Simulation summary

crystal, space group, system, theory, remark, surface energy [J/m²], experimental value
NiPt2, P-3m1, "(0001) surface, spin-restricted", r²SCAN+rVV10, -, 1.77, -
ScGe4Te2, R-3m, (0001) surface, r²SCAN, -, 0.05, -
Gd3CuO6, P-1, (1-10) surface, r²SCAN, -, 0.90, -
Ga23Si2As12P11, P3m1, (01-13) surface, r²SCAN, may be polar, 0.89, -
TiSi2O6, C2/c, (011) surface, r²SCAN, -, 1.38, -
Be11PdSe12, P321, (0001) surface, r²SCAN, perhaps lowered by a distortion, 0.02, -
Li2Mg2Hg3Al2S9, P1, (-142) surface, r²SCAN+rVV10, -, 0.64, -
Cu3AlTe3, Pnma, (210) surface, r²SCAN, -, 0.30, -
NaLi3TiTeSe3, Pnma, (101) surface, r²SCAN+rVV10, -, 0.39, -
LiV4Zn3, C2/m, (001) surface, r²SCAN, -, 1.13, -
MgAl2GeN4, I-42m, (110) surface, r²SCAN, -, 2.22, -
Ba5O4Te, Cmcm, (113) surface, r²SCAN, -, 0.33, -
ZnScInSnO6, R3, (01-12) surface, r²SCAN, may be polar, 1.43, -
Cu2HgO4, I41/a, (110) surface, r²SCAN+U+rVV10, -, 1.30, -
Lu3Y3MoSb2, P-62m, (10-10) surface, r²SCAN, -, 0.97, -
NaPtGa2, Pnma, (201) surface, r²SCAN+rVV10, -, 0.91, -
LuBi2Cu3O3Se3, Pmmn, (100) surface, r²SCAN, -, 0.54, -
Ca13Pb2Ti15Tc2O48, P1, (01-1) surface, r²SCAN, perhaps lowered by a distortion, 1.22, -
WC-type zirconium monotelluride, -, (0001) surface, r²SCAN, -, 1.37, -
CuPt-ordered InGaAs2, R3m, (11-20) surface, r²SCAN+rVV10, -, 0.70, -
BaPdSi, P2_13, (100) surface, GGA-PBEsol, -, 1.04, -
hcp cadmium, P6_3/mmc, (0001) surface, r²SCAN+rVV10, -, 0.50, Cd (phase not stated): mean surface energy 0.67 J/m² (573 K)
η-W6Fe6C, -, (100) surface, r²SCAN, -, 2.84, -
In2AlBAs4, I-4, (110) surface, r²SCAN, -, 0.70, -